Simulation summary

When LuBi3O4Cl4 [Amm2] is calculated with at 0 K, r2SCAN+D4, the largest clamped n³r is 43.2 pm/V, the largest clamped Pockels coefficient r is 4.18 pm/V and the clamped n³r over the permittivity along the field in the best direction is 2.49 pm/V.